Simulation summary

Calculations on Sn3SiO8 (Immm, #71) (Imm2 ordered phase) with optB86b-vdW yield a calculated band gap E_g of 1.57 eV.
With PBE0, we obtain for CuAu-ordered GaAlAs2 (P-4m2, #115) a calculated band gap E_g of 2.23 eV.
With GGA-PBE, we obtain for AgCuO (Cmcm, #63) (biaxially strained by +3% in the (100) plane) a calculated band gap E_g of 0.85 eV.
Calculations on Mo2GeSn (P3m1, #156) with GGA-PBE yield a calculated band gap E_g of 0.00 eV.
With GW (G0W0 from PBE), we obtain for Li6NBr3 (Fm-3m, #225) (at 16 GPa) a calculated band gap E_g of 3.69 eV.
Calculations on gallium arsenide (GaAs) (-1% axial strain in the [111] direction) with GW (G0W0 from PBE) yield a calculated band gap E_g of 0.97 eV. In the lab, unstrained GaAs (F-43m) shows a band gap of 1.43 eV (bulk).
With rev-vdW-DF2, we obtain for W3NbS4Te4 (Pm, #6) (+2.4% biaxial strain in (010), no Poisson relaxation) a calculated band gap E_g of 0.00 eV.
Calculations on an ultrathin sheet of V2Se3Te (with the lattice vectors of Mo2Se3Te) with HSE (remark: doubtful: the run may have ended in a false, metastable or unconverged electronic or spin state) yield a calculated band gap E_g of 0.53 eV.